{"formula": "In4P3N", "sg": "P-43m", "case": "+0.8% biaxial strain in the (001) plane", "xc": "DFT-PBE", "density ρ [g/cm3]": 4.963, "nearest-neighbor distance averaged over all atoms [Å]": 2.386, "d_min(In–first shell) [Å]": 2.280, "longest In–X distance (X = first-shell neighbor) [Å]": 2.565, "strain perpendicular to the (001) plane [%]": -0.892}
{"formula": "Zn6HgO7", "sg": "C2/m", "xc": "MACE-MPA-0 (machine-learned potential)", "formation energy per atom [eV per atom]": -1.23}
{"formula": "AlInPAs", "sg": "Pmm2", "xc": "DFT-PBE", "formation energy per atom [eV per atom]": -0.40}
{"formula": "SnGeSi2O8", "sg": "Pm", "xc": "DFT-PBE", "remark": "doubtful: it includes the strain energy of another functional's geometry", "formation energy per atom [eV per atom]": -1.97}
{"formula": "RbLiIBr", "sg": "R3m", "xc": "r2SCAN+D4", "volume [A^3/atom]": 33.4}
{"formula": "FeMnVTi", "sg": "P4mm", "case": "P = 10 GPa", "xc": "WC", "Fermi velocity averaged over the Fermi surface [10⁵ m/s]": 3.758}
{"formula": "wurtzite aluminum antimonide", "sg": "P6_3mc", "case": "under biaxial strain of -0.75% in the (0001) plane", "xc": "AM05", "calculated minimum direct energy gap [eV]": 1.102, "experiment": "unstrained AlSb (F-43m): smallest direct gap = 2.3 eV (300 K)"}
{"formula": "GeSiO4", "sg": "Pmma", "xc": "PBE0@PBE", "calculated minimum direct energy gap [eV]": 6.853}